Calculated properties

Q: What does rev-vdW-DF2 give for isomerization of the cyclic adsorbate cyclo[CH(O)CHCHCHCH]* to ring-opened CHCHCHCHCHO* on Ru(0001)?
A: The C-C distance in the transition state (breaking bond) is 1.91 Å, the magnitude of the transition state's imaginary frequency (rigid slab) is 352 cm-1, the net Bader charge on the adsorbate in the transition state is -0.88 e and the zero-point correction to the forward barrier is -0.08 eV.